DFT results

| Formula | Symmetry | Case | Functional | Remark | Result |
|---|---|---|---|---|---|
| the reaction Ti(N(CH3)2)3(Cp)* → Ti(cyclo[CCHCHCHCH])(N(CH3)2)3* + H* on Al-terminated γ-TiAl(110) | - | - | optB88-vdW//rev-vdW-DF2 | this method puts whole depositions too far uphill | reaction energy (each species adsorbed separately) -0.44 eV |
| lutetium silicide (LuSi) | Cmcm | Si interstitial | PBEsol + transition-state theory with r2SCAN vibrations | the same calculation in r2SCAN missed its lab check on diffusion in compounds | log10 of the defect's own diffusion coefficient in cm²/s at 300 °C (along c) -11.6 |
| ZrCl4 adsorbed on hydroxylated β-Ga2O3(010) with 5.8 terminal OH and 5.8 bridging OH per nm² | - | coverage 0.73 per nm², intact | ωB97M-V//r2SCAN+rVV10 | not checked against measurements; partly dissociated, with a bond stretched by over 18%; at best metastable, as a reacted form is lower in r2SCAN+rVV10 | adsorption energy (negative if bound) -2.63 eV |
| amorphous In-Ga-Zn oxide (In:Ga:Zn = 10:1:1) | - | O atom (bonded to 2 In and 1 Zn; to 3 In without the defect; 3.55 Å from the defect) at interstitial H (charge -1; as a hydroxyl; nearest metals In at 2.4 Å, In at 2.5 Å, In at 2.6 Å, In at 2.7 Å and In at 2.9 Å) | r2SCAN | not checked against measurements; a learned potential made the glass; the structure isn't a minimum in HSE06; it may ionize in a larger cell; metals trap two of the electrons, and in HSE06 such forms are almost never as stable as charge +1; includes a lasting rearrangement of the glass; without the cell's charged background, about 0.2 eV higher per unit of positive charge; with the core hole its sign may differ | initial-state O 1s binding-energy shift (relative to its element's mean in the defect-free film) -0.07 eV; initial-state O 1s binding-energy shift (relative to the same atom without the defect) 0.30 eV |
| cobalt silicide (CoSi) | P213 | freestanding 0.42-nm-diameter nanowire oriented along the [110] direction, 8 atoms per repeat, as Co4Si4 | PBEsol on rescaled r2SCAN geometries | this method missed its lab check on elements' work functions; partly reconstructed from the ideal cut | work function 4.51 eV |
| intermetallic NiAl | Pm-3m | substrate-free layer, 0.72 nm thick, parallel to the (100) plane, 5 atomic layers, both faces Al-terminated, with 6.1 Cl atoms/nm² adsorbed in an ordered layer on the top face, 300 K, current along [011] | RPBE on rescaled r2SCAN geometries | not checked against measurements | ballistic conductance per width 7.94 G₀/nm; ballistic conductance per cross-sectional area 0.844 ×10¹⁵ S/m²; ratio to the bulk's ballistic conductance per area 0.846; ratio to the bulk's conductivity (at the same constant relaxation time) 0.837 |
| removal of NH3 from gaseous Ni(CO)2(NH3) to leave Ni(CO)2 | - | - | ωB97M-V//ωB97X-D3(BJ) | not checked against measurements | bond dissociation energy at 0 K 0.88 eV |
| AlH–acac bond cleavage in AlH(acac)*, leaving AlH* and acac*, on Ru(0001) | - | acac: acetylacetonate | r2SCAN+rVV10//rev-vdW-DF2 | this method puts whole depositions too far uphill | reaction energy (each species adsorbed separately) 0.94 eV |